Simulation summary

When interstitial H near the interface of amorphous HfO2 on amorphous InGaZn4O7 (5.8 Å into the amorphous HfO2 from interface 2, bonded to 1 O at charge +1, bonded to 2 Hf at charge -1) is calculated with r2SCAN meta-GGA (remark: one site in one model; its depth differs with its charge; the same calculation in HSE06 missed its lab check), the U_eff (q = 0) is -3.57 eV. When gaseous CH2NH2 (name: aminomethyl radical) is calculated with binary-encounter-Bethe (BEB) theory on Hartree-Fock orbitals with an ωB97M-V threshold (remark: not checked against measurements), the total electron-impact ionization cross section at 8 eV is 0.130 Å², the total electron-impact ionization cross section at 10 eV is 0.393 Å², the total electron-impact ionization cross section at 12 eV is 0.635 Å², the total electron-impact ionization cross section at 15 eV is 1.06 Å², the total electron-impact ionization cross section at 20 eV is 2.08 Å² and the total electron-impact ionization cross section at 30 eV is 3.73 Å². We ran ωB97M-V//PBE0-D3(BJ) on the gas-phase reaction Zr(OMe)4 + HF → ZrF(OMe)3 + MeOH (remark: not checked against measurements; the reactants first form a complex; the barrier from the reactants' complex may be much higher) and found that its Δ‡H (one step, 298 K, from separated reactants) is -43.3 kJ mol⁻¹, its ΔG^‡ at 298 K, 1 bar for one step, referenced to isolated reactants is -4 kJ mol⁻¹, its ΔG^‡ at 500 K, 1 bar for one step, referenced to isolated reactants is 23 kJ mol⁻¹ and its ΔG^‡ at 700 K, 1 bar for one step, referenced to isolated reactants is 50 kJ mol⁻¹. We ran ωB97M-V//ωB97X-D3(BJ) on the homogeneous gas reaction in which Ru(CO)3 oxidatively adds CH4 to afford RuH(CH3)(CO)3 and found that its κ_Eckart (highest TS, 100 °C) is 1, its κ_Eckart (highest TS, 200 °C) is 1, its κ_Eckart (highest TS, 300 °C) is 1 and its κ_Eckart (highest TS, 400 °C) is 1. We ran HSE06 on r2SCAN+rVV10 geometries on a free-standing (101) film of 5 cation layers cut from anatase (I41/amd) TiO2 (bare) (remark: not checked against measurements) and found that its surface energy (mean of both faces) is 0.60 J/m2 and its magnitude of the vacuum-level step across the film is 0.01 eV. We ran LAK on La on Hf's site in a stack of amorphous HfO2 and amorphous SiO2 between TiN(001) electrodes with 1.7 more O per nm² (11.2 Å from the electrode's outer plane at interface 2 (with the amorphous SiO2) and 0.3 Å from the boundary between the oxides, in the amorphous HfO2, at a site bonded to 6 O, 8.6×10¹³ per cm²) (remark: one site in one model; includes a wider rearrangement of the stack; not checked against measurements) and found that its E^f(E_F = E_F,electrode) with μ_La from dhcp La and μ_Hf from hcp Hf is -1.76 eV. When interstitial H (charge 0; as H on metal; nearest metals Zn at 1.8 Å, Zn at 1.9 Å, Zn at 2.9 Å, Zn at 2.9 Å and Ga at 3.2 Å) in amorphous indium gallium zinc oxide with an atomic ratio of In:Ga:Zn = 1:1:4 is calculated with HSE06 on r2SCAN geometries (remark: not checked against measurements; a learned potential made the glass; this form is never the stable one in HSE06), the standard deviation of the full EPR spectrum due to In, Ga and H hyperfine splittings is 15.7 mT, the second-moment width √M_2 of the full In, Ga and H ESR hyperfine envelope omitting the nucleus with the largest share of M_2 is 1.2 mT and the participation ratio (PR) of the spin density as a fraction of a roughly 160-atom cell is 0.026. When AlH2(EtCp) adsorbed on Al/Ir-terminated IrAl(110) is calculated with detailed balance with unit sticking on RPBE//rev-vdW-DF2 (remark: the same calculation in rev-vdW-DF2 missed its lab check on binding energies; a bond is so stretched that an adsorbate may be little more than its pieces; a pose with a barely broken bond is lower; some starts fell apart, so it may be short-lived), the log10 of the thermal desorption rate constant k_des in s⁻¹ at 200 °C is -1.3, the log10 of the thermal desorption rate constant k_des in s⁻¹ at 300 °C is 2.1 and the log10 of the thermal desorption rate constant k_des in s⁻¹ at 400 °C is 4.4. We ran r2SCAN meta-GGA on Si (Fd-3m) doped with 1.56 at.% substitutional Bi (7.7×10²⁰ cm⁻³) (host at its undoped r2SCAN lattice constants, with an ordered array of neutral impurities) and found that its mean lattice strain Δa/a on cell relaxation is 0.354 % and its Δa/a per unit doping concentration is 4.56 Å³. We ran r2SCAN meta-GGA on a hafnium self-interstitial (Hf_i) in monoclinic hafnium oxide (space group P21/c) (charge state +4) and found that its O Bader charge (one atom, 4.3 Å from the defect center) is -1.31 e. We ran DFT (PBEsol) on cerium-doped HfO2 in the polar Pca2_1 phase, Ce on 6.25% of cation sites ((111) layer under equibiaxial strain of -1%, one Hf30Ce2O64 special quasi-random cell, domain-wall-free switching through Pbcm with oxygen displaced across the cation layers) (remark: the same calculation in r2SCAN+rVV10 missed its lab check; real films switch at far lower fields) and found that its homogeneous-switching coercive field from the path's steepest slope, forward is 20.3 MV/cm and its intrinsic coercive field from the maximum slope of the switching path, backward is 19.1 MV/cm. We ran r2SCAN meta-GGA on the Si-terminated fluorite NiSi2(111) / about 10 Å of melt-quenched TaN / Si-terminated fluorite NiSi2(111) junction (mean of 3 small samples, listed from the bottom up, close-packed rows parallel, the two leads twinned) (remark: this method missed its lab check; a learned potential made the glass) and found that its rigid W_sep at the weakest rigid cut is 2.63 J/m2 and its work of separation after relaxation at the weakest rigid cleavage plane is 2.35 J/m2.